First-principles data

According to PET-OMat-S+D3(BJ) (machine-learned potential), CdMg₂O₃ (space group Immm) (+3% biaxial strain parallel to (001)) has an energy relative to the unstrained cell of 17.26 meV/atom and a mean in-plane stress, positive in tension of 8.294 GPa.

At the DFT (PBE) level, MoO₆W (space group P4/mmm) (under 10 GPa) shows a volume of 13 Å³ per atom.